rev-vdW-DF2 predicts that an ordered monolayer of the carboxylic acid C19H38O2 (R-COOH → RCOO* + ½ H2, R = octadecyl) on clean Cu(100) (molecular coverage 5.26 nm⁻², 2 per periodic cell) (remark: not checked against measurements) has a ΔE_rxn per molecule (vs uncoated surface + gas, negative if favourable) of -2.41 eV, a reaction energy per unit area relative to the uncoated surface and gas-phase molecules (negative = favorable) of -12.7 eV/nm² and a work function Φ of the uncoated substrate of 4.83 eV.